rev-vdW-DF2 gives iPrOH adsorbed on W(110), with half a layer of O in threefold hollows (2×1) (coverage 0.88 per nm², intact) a closest bonding distance of adsorbate O to surface W of 2.22 Å.